Computed values

We ran rev-vdW-DF2 on an ordered monolayer of the carboxylic acid C12H24O2 (R-COOH → RCOO* + ½ H2, R = undecyl) on clean Pt(111) (Γ = 5 molecules nm⁻², 1/cell) (remark: this kind of calculation missed its lab check; such changes were mostly too negative) and found that its work-function modification Δϕ due to the coating is -2.15 eV.